Calculated properties

## CsKNO8I (#119), +2.4% [110] uniaxial strain, lateral dimensions fixed
PBE results
energy relative to the unstrained cell: 0.318 meV/atom
uniaxial stress, positive in tension: 0.449 GPa

## FeGe2 (Fmmm), -2% biaxial strain in the (110) plane
PBEsol results
remark: doubtful
energy relative to the unstrained cell: 12.49 meV/atom

## ScInO3 (P63/mmc), -3% biaxial strain in the (10-10) plane
CHGNet 0.3.0 (machine-learned potential) results
energy relative to the unstrained cell: 13.77 meV/atom
mean in-plane stress, positive in tension: -5.820 GPa

## ScPb2TaO6 (#38), (010)-plane biaxial strain: +2.4%
SevenNet-l3i5 (machine-learned potential) results
energy relative to the unstrained cell: 9.744 meV/atom
mean in-plane stress, positive in tension: 4.381 GPa

## LiBaAs (#187), (0001)-plane biaxial strain: +2.4%
SevenNet-l3i5 (machine-learned potential) results
energy relative to the unstrained cell: 7.282 meV/atom
mean in-plane stress, positive in tension: 1.668 GPa

## Cd4HgTe5 (#44), uniaxial [100] strain of +0.5%
SevenNet-l3i5 (machine-learned potential) results
energy relative to the unstrained cell: 0.093 meV/atom
uniaxial stress, positive in tension: 0.163 GPa

## wurtzite zinc monosulfide (#186), (0001)-plane biaxial strain: +1.2%
Stillinger-Weber (force field) results
energy relative to the unstrained cell: 1.671 meV/atom
mean in-plane stress, positive in tension: 1.106 GPa

## MnFeCo2 (P4mm), +0.5% uniaxial strain along [100]
MEAM (force field) results
energy relative to the unstrained cell: 0.147 meV/atom
uniaxial stress, positive in tension: 0.824 GPa

## magnesium scandium sulfide (#227), (001)-plane biaxial strain: +3%
PBEsol results
energy relative to the unstrained cell: 7.448 meV/atom
mean in-plane stress, positive in tension: 1.849 GPa

## HfPtSi (#216), +3% [001] uniaxial strain, lateral dimensions fixed
PBE results
energy relative to the unstrained cell: 11.03 meV/atom
uniaxial stress, positive in tension: 6.142 GPa

## SiGe (#164), uniaxial [0001] strain of -3%
PET-OMat-S (machine-learned potential) results
energy relative to the unstrained cell: 9.904 meV/atom
uniaxial stress, positive in tension: -4.816 GPa

## BN (P-6m2), -2.4% biaxial strain in the (0001) plane, other dimensions held
LDA results
energy relative to the unstrained cell: 37.15 meV/atom
mean in-plane stress, positive in tension: -30.05 GPa

## hafnium(III) nitride (#194), (0001)-plane biaxial strain: -1%
PET-MAD-S 1.6 (machine-learned potential) results
energy relative to the unstrained cell: 3.813 meV/atom
mean in-plane stress, positive in tension: -5.519 GPa

## trechmannite (AgAsS2), (0001)-plane biaxial strain: -2%
PBEsol results
energy relative to the unstrained cell: 2.646 meV/atom
mean in-plane stress, positive in tension: -1.004 GPa

## ZrTi3Si8 (#38), uniaxial [100] strain of -0.75%
PBEsol results
energy relative to the unstrained cell: 0.659 meV/atom
uniaxial stress, positive in tension: -2.019 GPa

## beta-silver aluminium oxide, (010)-plane biaxial strain: +1.2%
PBEsol results
energy relative to the unstrained cell: 1.453 meV/atom
mean in-plane stress, positive in tension: 1.677 GPa

## CdZnS2 (P3m1), +1.5% uniaxial strain along [1-100], other dimensions held
Stillinger-Weber (force field) results
energy relative to the unstrained cell: 2.132 meV/atom
uniaxial stress, positive in tension: 2.039 GPa

## SnZrSe2Te2, sheet, +2.4% biaxial strain in its plane
PBE results
energy relative to the unstrained cell: 9.266 meV/atom
mean in-plane stress, positive in tension: 1.305 N/m

## Li2TiSiO5 (P4/nmm), -0.75% biaxial strain in the (001) plane
rigid-ion Morse (force field) results
remark: doubtful: it relaxed to a cell whose proportions differ from the given one's by over 8%
energy relative to the unstrained cell: 0.825 meV/atom
mean in-plane stress, positive in tension: -1.809 GPa

## Pt3NiSi4 (#36), -3% (001) biaxial strain, out-of-plane dimension fixed
SevenNet-0 (machine-learned potential) results
energy relative to the unstrained cell: 31.12 meV/atom
mean in-plane stress, positive in tension: -12.31 GPa

## ZnSnO3 (C2/m), +4.5% uniaxial strain along [001], other dimensions held
PBE results
energy relative to the unstrained cell: 11.96 meV/atom
uniaxial stress, positive in tension: 6.890 GPa

## Ta2NbVO10 (#6), uniaxial [100] strain of +1%
MACE-MPA-0 (machine-learned potential) results
energy relative to the unstrained cell: 0.655 meV/atom
uniaxial stress, positive in tension: 1.434 GPa

## Ta2VC3 (#15), sheared by +2.25% between the [100] and [010] axes
PET-MAD-S 1.6 (machine-learned potential) results
energy relative to the unstrained cell: 2.103 meV/atom
shear stress: 3.026 GPa

## Zr3GeO8 (#121), (001)-plane biaxial strain: +1.6%
LDA results
energy relative to the unstrained cell: 8.700 meV/atom
mean in-plane stress, positive in tension: 8.094 GPa

## LaAlH6 (#166), +1% (0001) biaxial strain, out-of-plane dimension fixed
MACE-MPA-0+D3(BJ) (machine-learned potential) results
energy relative to the unstrained cell: 0.944 meV/atom
mean in-plane stress, positive in tension: 1.553 GPa

## Mo4FeCoB4 (#83), (110)-plane biaxial strain: -2%
MACE-MPA-0 (machine-learned potential) results
energy relative to the unstrained cell: 15.81 meV/atom
mean in-plane stress, positive in tension: -12.73 GPa

## CaSn2ZnO4 (#107), (001)-plane biaxial strain: -1%
PBE+D3(BJ) results
energy relative to the unstrained cell: 1.487 meV/atom
mean in-plane stress, positive in tension: -1.282 GPa

## cesium dichloroiodate (#166), sheared by +4.5% between the [0001] and [1-100] axes
MACE-MPA-0 (machine-learned potential) results
energy relative to the unstrained cell: 0.926 meV/atom
shear stress: 0.165 GPa

## In4Ga3AlN8 (#6), sheared by +4.5% between the [001] and [010] axes
GFN1-xTB (tight binding) results
energy relative to the unstrained cell: 2.759 meV/atom
shear stress: 1.318 GPa

## AsP, 2D sheet, under an in-plane biaxial strain of -0.75%
PET-OMat-S (machine-learned potential) results
energy relative to the unstrained cell: 0.951 meV/atom
mean in-plane stress, positive in tension: -0.501 N/m

## Pd2Ni2SiGe3 (#6), (001)-plane biaxial strain: +1.5%
PET-OMat-S (machine-learned potential) results
energy relative to the unstrained cell: 3.157 meV/atom
mean in-plane stress, positive in tension: 2.300 GPa

## GeSi7 (C2/m), -1.5% biaxial strain in the (010) plane
MACE-MPA-0 (machine-learned potential) results
energy relative to the unstrained cell: 5.147 meV/atom
mean in-plane stress, positive in tension: -2.719 GPa